Computed values

[HSE06 on r²SCAN geometries] amorphous InGaZnO4 quenched at 270 K/ps, O atom (bonded to 2 Ga at 1.80 Å), defect-free, quenched sample 5 (remark: such values missed their lab check; a learned potential made the glass; the sign means little, as η is near 1): ¹⁷O quadrupolar coupling constant C_Q = -4.19 MHz